First-principles data

formula  space group  functional  average DOS within approximately ±0.2 eV of the Fermi level [states/eV per atom]  mean carrier speed at the Fermi energy [10⁵ m/s]
ordered Si0.5Sn0.5  Fm-3m, cubic  WC  0.526  12.89